Task: estimate the PBEsol result for Au2Se (P-3m1).
Answer: incompressibility 117 GPa

Q: What does evGW0@r²SCAN give for B4SbAsP2 (Pm) (+4.5% shear strain between [010] and [001])?
A: The computed energy band gap is 1.00 eV.

Task: estimate the GW (G0W0 from PBEsol) result for ordered Mg₀.₂Hg₀.₄Zn₀.₄Se (I4̄m2, tetragonal).
Answer: computed lowest direct bandgap 1.138 eV

Q: What does r²SCAN give for ordered HfGe₀.₅Si₀.₅O₄ (I4̄, tetragonal) ((001) biaxial strain, ε = +0.5%)?
A: The effective mass of electrons is 1.41 m_e.

Q: What does HSE06 give for Mg2Cd3S5 (I-4m2) (on the lattice of Mg2Cd3Se5)?
A: The computed energy band gap is 2.42 eV.

Q: What does rev-vdW-DF2 give for Ba₅Al₆ (P6̄m2, hexagonal) (remark: doubtful: it includes the strain energy of another functional's geometry)?
A: The E_f is -0.28 eV atom⁻¹.

Task: estimate the PBEsol result for Na₃Ca₃Sb₂Bi (P6̄2m, hexagonal) (with the lattice vectors of Na₃Sr₃Sb₂Bi).
Answer: elastic constant C33 52.07 GPa, elastic constant C44 17.53 GPa, isotropic Poisson ratio (VRH) 0.179, longitudinal sound velocity vl (polycrystalline) 3.476 km/s, transverse wave speed cT in a polycrystalline solid 2.173 km/s and Debye temperature (elastic) 225.5 K

Task: estimate the HISS result for C₁₄H₁₈Ag₂Cl₄N₂ (C2/m, monoclinic) ((001) biaxial strain, ε = +1.5%).
Answer: computed lowest direct bandgap 1.933 eV and directionally averaged hole effective mass (harmonic mean) 3.272 m_e

Q: What does rVV10 give for C₁₆H₃₀Si₂ (P1̄, triclinic) (at 2 gigapascals)?
A: The lowest zone-centre optic mode frequency (negative when imaginary) is 71.39 1/cm.

Task: estimate the HSE06 result for Sc₂InO (R3̄m, rhombohedral).
Answer: volume 16.7 Å3/atom

Q: What does PBEsol give for Hf₃Nb₃Ge₂Si (P6̄2m, hexagonal)?
A: The volume is 17.7 Å3/atom.

Q: What does WC give for Ir2PtNi (Cmcm) (remark: doubtful: it includes the strain energy of another functional's geometry)?
A: The ΔE (vs. I4̄m2 phase) is 88.78 meV per atom.

Task: estimate the MACE-MPA-0 (machine-learned potential) result for Ba₂SnTe₃ (C2/c, monoclinic) ((001) biaxial strain, ε = +1.5%).
Answer: volume 42.2 Å3/atom

Q: What does PBEsol give for ordered Ga₀.₂₅Al₀.₇₅N (P4̄3m, cubic)?
A: The volume is 10.7 Å3/atom.

Task: estimate the MACE-MPA-0 (machine-learned potential) result for V7Cr (I4/mmm) (remark: without LO-TO splitting).
Answer: ω_max(Γ) 294 1/cm

Q: What does PBEsol give for HfTiAg (I4mm, tetragonal)?
A: The E_f is -0.09 eV atom⁻¹.

Task: estimate the r²SCAN result for Sr3Ga2O6 (R-3c).
Answer: incompressibility 75 GPa

Q: What does PET-MAD-S 1.6 (machine-learned potential) give for Nb₃W₂ (I4/mmm, tetragonal)?
A: The Voigt–Reuss–Hill shear modulus is 47.32 GPa, the Hill-averaged Young's modulus is 128.5 GPa, the elastic constant C11 is 221.6 GPa, the elastic constant C12 is 112.8 GPa, the elastic constant C13 is 118.8 GPa and the elastic constant C33 is 212.6 GPa.

Q: What does LAK give for TiWPd2Si2 (P21/m) (remark: doubtful: it includes the strain energy of another functional's geometry)?
A: The E_f is -0.40 eV atom⁻¹.

Q: What does r²SCAN give for ZrNi₂Sn (P6₃/mmc, hexagonal) (with the lattice vectors of ZrNi₂Ge)?
A: The mean distance to the closest neighbouring atom is 2.499 Å and the average of the 6 shortest interatomic distances from the Sn site is 2.450 Å.

Task: estimate the WC result for Ba₂CoZnO₂S₂ (P3m1, trigonal) (with the lattice vectors of Sr₂CoZnO₂S₂).
Answer: net magnetization 0.37 μB/atom

Q: What does LDA give for Sc₂C (P3̄m1, trigonal)?
A: The computed energy band gap is 0.00 eV.

Task: estimate the MS-B86bl result for Mn3P (Cmcm) (-2.4% uniaxial strain along [010]).
Answer: DOS within ~0.2 eV of EF 0.755 states/eV per atom, spin polarisation in the vicinity of the Fermi level 23.71 % and maximum local spin moment 2.704 Bohr magnetons

Task: estimate the TASK result for In₂GaAs₃ (C2/m, monoclinic).
Answer: computed energy band gap 0.00 eV